Calculated properties

Experimentally, CuBr (F-43m) has a hole mass of 1.4 m_e (weighted average), a C11 of 43.5 GPa and a C12 of 34.9 GPa. According to PBE, gamma-CuBr [F-43m] has a directional harmonic mean hole mass ⟨1/m_h*⟩⁻¹ of 0.432 mₑ, a modulus of rigidity (Hill average) of 11.67 GPa, a polycrystalline Young's modulus (Hill) of 32.10 GPa, an elastic modulus C11 of 51.29 GPa and an elastic modulus C12 of 38.41 GPa.
According to GFN1-xTB (tight binding), SnSi4C5 [P3m1] (+3% uniaxial strain along [1-100]) has a directional harmonic mean hole mass ⟨1/m_h*⟩⁻¹ of 1.064 mₑ, an E_strain of 10.98 meV atom⁻¹ and an axial stress under uniaxial loading (tensile positive) of 10.01 GPa.
At the PBE+D3(BJ) level, lithium barium nitride (Li4BaN2) [No. 141] (biaxially strained by -0.5% in the (110) plane) (remark: doubtful) shows a directional harmonic mean hole mass ⟨1/m_h*⟩⁻¹ of 1.951 mₑ.
At the r2SCAN level, InGa2B3N6 [No. 156] (under 4.5 GPa) shows a directional harmonic mean hole mass ⟨1/m_h*⟩⁻¹ of 1.033 mₑ.
According to BLYP, gallium aluminum arsenide (Ga2Al3As5) [No. 160] has a directional harmonic mean hole mass ⟨1/m_h*⟩⁻¹ of 0.094 mₑ.
According to LDA, HfSn3S2Se6 [No. 156] (biaxially strained by -0.8% in the (0001) plane) has a directional harmonic mean hole mass ⟨1/m_h*⟩⁻¹ of 0.478 mₑ, an E_strain of 1.385 meV atom⁻¹ and a mean in-plane stress (negative in compression) of -1.153 GPa.
At the r2SCAN level, MgSbF5 [P21/c] (+1.6% biaxial strain in the (010) plane) (remark: doubtful) shows a directional harmonic mean hole mass ⟨1/m_h*⟩⁻¹ of 3.229 mₑ.
At the PBEsol level, ScSi2TaO8 [No. 119] (biaxially strained by +1.5% in the (110) plane) (remark: doubtful) shows a directional harmonic mean hole mass ⟨1/m_h*⟩⁻¹ of 2.384 mₑ.
At the PBE+D4 level, AlB3N4 [No. 44] (under 4.5 GPa) (remark: doubtful) shows a directional harmonic mean hole mass ⟨1/m_h*⟩⁻¹ of 1.138 mₑ.
At the PBEsol level, magnesium tin oxide (MgSn2O5) [No. 63] (remark: doubtful) shows a directional harmonic mean hole mass ⟨1/m_h*⟩⁻¹ of 1.701 mₑ.
At the r²SCAN+rVV10 level, InB2N2P [No. 38] (remark: doubtful) shows a directional harmonic mean hole mass ⟨1/m_h*⟩⁻¹ of 0.474 mₑ.
According to LDA, ScAlN2 [C2/m] (+3% shear strain between [010] and [100]) has a directional harmonic mean hole mass ⟨1/m_h*⟩⁻¹ of 0.415 mₑ, an E_strain of 4.125 meV atom⁻¹ and a shearing stress of 4.581 GPa.
At the PBE level, gallium aluminum phosphide (Ga2AlP3) [No. 119] shows a directional harmonic mean hole mass ⟨1/m_h*⟩⁻¹ of 0.249 mₑ, a modulus of rigidity (Hill average) of 49.80 GPa, a polycrystalline Young's modulus (Hill) of 123.4 GPa, an elastic modulus C11 of 154.4 GPa and an elastic modulus C12 of 27.10 GPa.
In the lab, unstrained TiO2 (anatase, I41/amd) shows a hole mass of 0.8 m_e (298 K). At the PBE level, TiO2(B) [C2/m] (+3% biaxial strain in the (001) plane) (remark: doubtful) shows a directional harmonic mean hole mass ⟨1/m_h*⟩⁻¹ of 4.396 mₑ.
According to revPBE, LiBiO3 [R-3] has a directional harmonic mean hole mass ⟨1/m_h*⟩⁻¹ of 3.673 mₑ, a modulus of rigidity (Hill average) of 20.22 GPa, a polycrystalline Young's modulus (Hill) of 53.85 GPa, an elastic modulus C11 of 139.2 GPa and an elastic modulus C12 of 63.49 GPa.
According to r2SCAN, BaLaGaO4 [I4mm] has a directional harmonic mean hole mass ⟨1/m_h*⟩⁻¹ of 1.571 mₑ.